Calculated properties

At the r2SCAN+rVV10 level, the reaction O-Cu(dmap)* + H2 → O-CuH* + Hdmap (co-reactant's ligand exchange; following O-H* + Cu(dmap)2 → O-Cu(dmap)* + Hdmap; the grafted Cu is bonded to one O and one OH of the surface; dmap = 1-dimethylamino-2-propoxo) on α-cristobalite SiO2(101) with 4.9 single Si-OH groups per nm² (periodic surface cell, 1.63 nm²) (remark: this method missed its lab check on barriers; the reference surface relaxed to a lower form) shows an energy barrier measured from the adsorbed state of 1.20 eV, an E_TS − E(separated reactants) of 1.14 eV, a barrier for the back reaction of the adsorbed products of 0.75 eV and an overall energy barrier including desorption (largest rise from any state to a later one) of 2.06 eV.
At the HSE06//r2SCAN+rVV10 level, a single Pb adatom on Si(111), with one H on each top Si atom (remark: the same calculation in r2SCAN+rVV10 missed its lab check on barriers; it has partly or wholly broken a bond of the surface; assumes that the spin changes freely along the path) shows an activation energy for adatom hopping along the easiest direction of 0.710 eV.
At the DLPNO-CCSD(T)/CBS//B3LYP-D4 plus ωB97M-V/SMD solvation level, the formation of SiF3(OH) and SbH3 from SiF3(SbH2) and H2O in aqueous solution (undissociated solutes at 1 mol L⁻¹ in pure water, no explicit solvent molecules) (remark: checked against only a few measurements) shows a change in Gibbs energy on reaction at 25 °C of -85.4 kJ mol⁻¹.
According to GGA-PBEsol, the band of the O-H stretch of hydrogen-bonded OH bonded to Si (one mode per cell) at the reacting site after the step O-SiH2(NEt2)* + H2O → O-SiH2(OH)* + HNEt2 (earlier: SiH2(NEt2)2 binds at O-H and loses NEt2 as HNEt2) on InGaZnO4 (amorphous, surface OH: 6.9 nm⁻²) (supercell cross-section 1.2 nm²) (remark: such values missed their lab check in r2SCAN+rVV10; one small patch, and a learned potential made the glass; the product may have lower forms) has a harmonic wavenumber of 2708 cm^-1.
At the rev-vdW-DF2 level, an ordered monolayer of the amine C8H19N (R-NH2 → RNH2*, R = octyl) on bare (10-10) surface of AlN (grafting density 4.32 molecules/nm², 2 per simulation cell) (remark: this kind of calculation missed its lab check; such tilts were far too large; protons moved, so the layer isn't quite the equation's product) shows an average angle between the molecular tails and the surface normal of 39 °.
At the harmonic transition-state theory on rev-vdW-DF2 level, the reaction Hf(cyclo[C(CH2)CHCHCHCH])* → Hf* + cyclo[C(CH2)CHCHCHCH]* on Si-terminated HfSi(210) (axes b < c < a) (remark: this method missed its lab check on barriers) shows a log10(k_f/s⁻¹) at 200 °C of -16.0, a log10(k_f/s⁻¹) at 300 °C of -11.0, a log10(k_f/s⁻¹) at 400 °C of -7.4 and a log10(k_rev/s⁻¹) at 300 °C, per site at unit coverages of 4.6.
According to HSE06 hybrid DFT, an O vacancy holding one H in amorphous In-Al oxide (In:Al = 2:1) (6 sampled sites that can trap electrons, Fermi level at the conduction band minimum) (remark: a learned potential made the glass; not checked against measurements) has a share of sites most stable in charge state +1 of 100 %.
At the rev-vdW-DF2 level, CH3 on Ir(211) in the presence of preadsorbed EtCp (1.6 ligands/nm²) (cell cross-section 1.82 nm^2) (remark: this method missed its lab check on clean surfaces) shows an E_ads (negative if bound) of -2.60 eV.